Li2PrSb2 [P-3m1] | r2SCAN+rVV10 | mass density 4.91 g/cc | signed distance to the hull of all other phases (positive above) 149 meV atom⁻¹ | Fermi-level density of states 0.55 per eV per atom
zinc fluorozirconate (ZnZrF₆) [#225] | r²SCAN | mass density 3.44 g/cc | signed distance to the hull of all other phases (positive above) 19 meV atom⁻¹ | E_coh 5.04 eV atom⁻¹
Ta₂O₄TeI [#8] | r²SCAN | mass density 7.10 g/cc | signed distance to the hull of all other phases (positive above) 31 meV atom⁻¹ | E_coh 6.08 eV atom⁻¹
Co2BeB3 [P6/mmm] | r²SCAN | mass density 5.83 g/cc | signed distance to the hull of all other phases (positive above) 45 meV atom⁻¹ | E_coh 5.50 eV atom⁻¹ | Fermi-level density of states 0.23 per eV per atom
BBi3N [P2], no spin | r²SCAN | mass density 8.29 g/cc | E_coh 4.08 eV atom⁻¹ | Fermi-level density of states 0.05 per eV per atom
Ta₃Os [#223] | r²SCAN | mass density 17.94 g/cc | E_coh 8.37 eV atom⁻¹ | Fermi-level density of states 0.60 per eV per atom
RbSc(CO₃)₂ [#166], no spin | r²SCAN | mass density 3.11 g/cc | E_coh 5.97 eV atom⁻¹
CuMnGaSe₃ [#8] | r²SCAN | mass density 5.15 g/cc | signed distance to the hull of all other phases (positive above) 22 meV atom⁻¹ | E_coh 3.60 eV atom⁻¹